{"formula": "pristine W(110)", "case": "reaction Ru(EtCp)2 → Ru(EtCp)* + EtCp* (Ru(EtCp)2 = bis(ethylcyclopentadienyl)ruthenium) at a full inhibitor layer of butylphosphonic acid (bound by BuPO3H2 → PC4H10O3* + ½ H2; 5.4 per nm²), less one molecule per cell,, cell footprint 1.48 nm², gas pressure set to 10 Pa", "xc": "transition-state theory on r²SCAN+rVV10", "remark": "not checked against measurements; from a constrained structure, not a true saddle; the inhibitors move aside, over an unknown barrier; the reference layer relaxed to a lower form; with estimated vibrations", "log10 of the pre-exponential factor for the reaction from the adsorbed state in s⁻¹ at 250 °C": 12.6, "log10(k/s⁻¹) from the adsorbed state at 250 °C": -76.5}
{"formula": "pristine Ru(0001)", "case": "reaction RuO4 → RuO4* (between the inhibitors) at a full inhibitor layer of hexafluoroacetylacetone (enol) (bound by Hhfac → C5HO2F6* + ½ H2; 2.5 per nm²), cell footprint 1.57 nm², gas pressure set to 10 Pa", "xc": "transition-state theory on r²SCAN+rVV10", "remark": "not checked against measurements; from a constrained structure, not a true saddle; the top may be a constrained point on the way into the layer; with estimated vibrations", "log10 of the pre-exponential factor for the reaction from the adsorbed state in s⁻¹ at 250 °C": 12.1, "log10(k/s⁻¹) from the adsorbed state at 250 °C": 6.0}
{"formula": "bare TiN(100)", "case": "reaction [C4H7O]* + MoF6 → F* + [C4H7O]MoF5* at a full inhibitor layer of butanal (bound by butanal → C4H7O* + ½ H2; 5.6 per nm²), 1.78 nm² cell, gas at 10 Pa", "xc": "transition-state theory on r²SCAN+rVV10", "remark": "not checked against measurements; from a constrained structure, not a true saddle; the adsorbed precursor is ionized, so this holds only at about one per cell; the top may be a constrained point on the way into the layer; with estimated vibrations", "log10 of the pre-exponential factor for the reaction from the adsorbed state in s⁻¹ at 400 °C": 12.2, "log10(k/s⁻¹) from the adsorbed state at 400 °C": 3.6}
{"formula": "amorphous Si3N4 surface with 4.3 NH2 nm⁻² and 4.3 NH nm⁻²", "case": "reaction MoO2Br2 → MoO2Br2* (in which the surface's Si-N bond parts) at a full inhibitor layer of acetic acid (bound by AcOH + NH2* → C2H3O2* + NH3; 4.3 per nm²), less one molecule per cell,, cell footprint 1.16 nm², gas pressure set to 10 Pa", "xc": "transition-state theory on r²SCAN+rVV10", "remark": "not checked against measurements; its edge-sharing tetrahedra may be unusually reactive; one patch of a glass that a learned potential made; the slab has a lower form; with estimated vibrations", "log10 of the pre-exponential factor for the reaction from the adsorbed state in s⁻¹ at 400 °C": 12.8, "log10(k/s⁻¹) from the adsorbed state at 400 °C": 3.8}
{"formula": "bare Mo(110)", "case": "reaction [C5H4N]* + Ru(EtCp)2 → EtCp* + [C5H4N]Ru(EtCp)* (Ru(EtCp)2 = bis(ethylcyclopentadienyl)ruthenium) at a full inhibitor layer of pyridine (bound by pyridine → C5H4N* + ½ H2; 4.6 per nm²), less one molecule per cell,, 1.54 nm² cell, gas at 10 Pa", "xc": "transition-state theory on r²SCAN+rVV10", "remark": "not checked against measurements; from a constrained structure, not a true saddle; with estimated vibrations", "log10 of the pre-exponential factor for the reaction from the adsorbed state in s⁻¹ at 250 °C": 12.9, "log10(k/s⁻¹) from the adsorbed state at 250 °C": -20.5}
{"formula": "dehydrated surface of amorphous SiO2 bearing strained, exposed Si centers and 1.4 free OH groups per square nanometer", "case": "reaction O-H* + SnCl4 → O-SnCl3* + HCl, cell footprint 1.45 nm², gas pressure set to 10 Pa", "xc": "transition-state theory on r²SCAN+rVV10", "remark": "this method missed its lab check on sticking probabilities; one patch of a glass that a learned potential made; the slab has a lower form; with estimated vibrations", "log10 of the pre-exponential factor for the reaction from the adsorbed state in s⁻¹ at 250 °C": 13.1, "log10(k/s⁻¹) from the adsorbed state at 250 °C": 3.4}
{"formula": "bare Cu(111)", "case": "reaction HfCp(NMe2)3 → Hf(C5H5)(NMe2)2* + NMe2* (HfCp(NMe2)3 = (cyclopentadienyl)tris(dimethylamido)hafnium) at a full inhibitor layer of diethyl sulfide (bound by Et2S → C4H9S* + ½ H2; 2.7 per nm²), 1.48 nm² cell, gas at 10 Pa", "xc": "transition-state theory on r²SCAN+rVV10", "remark": "not checked against measurements; the inhibitors move aside, over an unknown barrier; with estimated vibrations", "log10 of the pre-exponential factor for the reaction from the adsorbed state in s⁻¹ at 250 °C": 9.8, "log10(k/s⁻¹) from the adsorbed state at 250 °C": -13.5}
{"formula": "amorphous Al2O3 surface bearing 7.2 OH groups per nm²", "case": "reaction [C2H3O2]* + MoF6 → F* + [C2H3O2]MoF5* at a full inhibitor layer of acetic acid (bound by AcOH + OH* → C2H3O2* + H2O; 5.4 per nm²), cell footprint 1.11 nm², gas pressure set to 10 Pa", "xc": "transition-state theory on r²SCAN+rVV10", "remark": "not checked against measurements; from a constrained structure, not a true saddle; one patch of a glass that a learned potential made; the constraint may raise the top; the reference layer relaxed to a lower form; the slab has a lower form; with estimated vibrations", "log10 of the pre-exponential factor for the reaction from the adsorbed state in s⁻¹ at 400 °C": 13.2, "log10(k/s⁻¹) from the adsorbed state at 400 °C": -5.4}